According to DFT-PBEsol, Ru substituting for Os in BaOsO3 (Pm-3m) (1 in 7) has a DOS near E_F (about ±0.4 eV) of 0.655 states/eV per atom, a near-E_F spin polarization of -0.23 %, a total magnetic moment per cell of 3.406 μ_B and a maximum spin magnetic moment on a single atom of 0.264 μ_B.

At the DFT-r2SCAN level, He_i^{0} in Cr2Ta2C3 (P-1) (calculated in a cell of 35 atoms) shows a DOS near E_F (about ±0.4 eV) of 0.473 states/eV per atom.